bare w-ZnO(10-10), surface O atom (bonded to 3 Zn, and to Hf of the adsorbate; level with the adsorbate-free surface's top heavy atom; one of 2 alike) beside the adsorbed product of the step HfCl4 → HfCl3* + Cl*, adsorption density 0.75 nm⁻²
functional: r2SCAN+rVV10
remark: the product may have lower forms
smallest bonded O–Zn distance: 2.04 Å
length of the longest oxygen–zinc bond: 2.10 Å
O(surface)-Hf(adsorbate) bond distance: 2.00 Å

non-crystalline InGaZnO4 carrying 6.9 OH per nm² of surface, surface O atom (bonded to 2 Zn, and to Si of the adsorbate; 1.1 Å below the adsorbate-free surface's top heavy atom) beside intact adsorbed SiHCl3, adsorption density 0.86 nm⁻²
functional: r2SCAN+rVV10
remark: one small patch, and a learned potential made the glass; the surface is metastable, as it has a lower form; at best metastable, as a reacted form is lower; a bond of the surface opens
smallest bonded O–Zn distance: 1.92 Å
length of the longest oxygen–zinc bond: 1.96 Å
O(surface)-Si(adsorbate) bond distance: 1.62 Å